| Compound | Space group | System | Method | Result |
|---|---|---|---|---|
| monoclinic OsSbSe | P21/c, monoclinic | Sb vacancy, at the chemical potential limit most favorable to the defect | r²SCAN with HSE06 band edges | defect formation energy at the valence band maximum (q = -1) 4.35 eV; defect formation energy at the valence band maximum (q = -2) 5.53 eV; defect formation energy at the valence band maximum (q = -3) 6.99 eV |
| orthorhombic Si2Se | Cmcm, orthorhombic | I-on-Se substitution, at the chemical potential limit most favorable to the defect | r²SCAN+rVV10 with HSE06 band edges | defect formation energy at the valence band maximum (q = +1) 1.47 eV; defect formation energy at the valence band maximum (q = 0) 1.92 eV |